formula, symmetry, system, functional, result, expt.
L12 MnPd3, Pm-3m, -, DFT-r2SCAN, compression modulus 162 GPa, -
tetragonal Fe2SiO4, "I-42d, #122", -, DFT-r2SCAN, formation energy -2.0 eV/atom, "Fe2SiO4 (fayalite, Pnma): formation enthalpy -1481.6 kJ/mol (298.15 K)"
Ruddlesden-Popper Sr2HfO4, I4/mmm, -, "r2SCAN, harmonic", "softest optical mode frequency at the Γ point (r2SCAN, negative for an unstable mode) 59 1/cm; r2SCAN maximum zone-center phonon frequency without the nonanalytic correction 615 1/cm; DFT (r2SCAN) frequency of the lowest-lying period-doubling lattice mode (imaginary taken as negative) -116 1/cm; largest-magnitude imaginary frequency in the r2SCAN phonon spectrum (shown as negative, 0 if none) -116 1/cm; r²SCAN maximum phonon frequency ω_max 867 1/cm", -
Cs2AuBi, Cmcm, (223) surface, DFT-r2SCAN, surface energy σ 0.2 J m-2, -
monoclinic TeSe2, "C2, #5", (20-1) facet, r2SCAN+rVV10, surface energy σ 0.3 J m-2, -
MnFeGe2, C2/m, -, DFT-r2SCAN, formation energy 0.0 eV/atom, -
monoclinic Ni9Cu3Ge10Si2, "Pm, #6", -, r2SCAN+rVV10, mass density 7.69 g/cm³; signed distance to the hull of all other phases (positive above) 59 meV per atom; cohesive energy E_c 4.65 eV/atom; D(E_F) 0.33 per eV per atom, -
hexagonal TiHS, "P-6m2, #187", -, linear response in r2SCAN, EPC constant λ calculated with r2SCAN 0.80, -